{"formula": "K2CaBr4", "case": "slab cut parallel to the (100) plane, thickness ≈ 12 Å, indices referred to the ordered cell", "xc": "HSE", "computed smallest direct gap [eV]": 5.332}
{"formula": "GeSSe", "sg": "Pmm2", "case": "two-dimensional crystal, 1L", "xc": "optB88-vdW", "computed smallest direct gap [eV]": 0.373}
{"formula": "Rb2TeBr4I2", "sg": "I4/m", "case": "(101)-oriented surface, d_slab = 6.4 Å", "xc": "HSE", "computed smallest direct gap [eV]": 2.955}
{"formula": "Cu2InAlSe4", "sg": "I-42m", "case": "(100) surface, 11.3 Å film", "xc": "vdW-DF2", "computed smallest direct gap [eV]": 0.649}
{"formula": "SrHOI", "sg": "Pnma", "case": "(010)-oriented surface, d_slab = 10.5 Å", "xc": "HSE", "computed smallest direct gap [eV]": 4.342}
{"formula": "Y4N2STe2", "sg": "C2/m", "xc": "HSE", "computed smallest direct gap [eV]": 1.735}
{"formula": "Mg3S2Se", "sg": "Immm", "case": "(010)-oriented surface, d_slab = 10.6 Å", "xc": "GGA-PBEsol", "computed smallest direct gap [eV]": 2.559}
{"formula": "GaAlAsSb", "sg": "R3m", "case": "(11-20)-oriented surface, d_slab = 6.3 Å", "xc": "HSE", "computed smallest direct gap [eV]": 0.821}